Compound & Space group & System & Method & Computed band gap [eV] & experiment \\
\hline
tetragonal CdF₂(1 1 0) surface & P4₂/mnm, tetragonal & 18.1 Å film & HSEsol+SOC & 4.29 & bulk CdF2 (Fm-3m): band gap 8.0 eV (approximate) \\